## an adlayer of CN on Ru(0001), 1.02 nm² cell
rev-vdW-DF2 results
integral formation energy per adsorbate at 8.8 nm⁻² coverage, vs. CH4(g), NH3(g) and H2(g): 2.30 eV
integral formation energy per adsorbate at 9.8 nm⁻² coverage, vs. CH4(g), NH3(g) and H2(g): 2.47 eV
integral formation energy per adsorbate at 13.8 nm⁻² coverage, vs. CH4(g), NH3(g) and H2(g): 3.16 eV

## an adlayer of NH2 on Si-terminated CoSi2(111), 1.12 nm² cell
rev-vdW-DF2 results
remark: not checked against measurements; the surface itself rearranges; at best metastable in rev-vdW-DF2
E_f per adsorbate at 13.5 nm⁻² (average, referenced to NH3(g) and H2(g)): -0.30 eV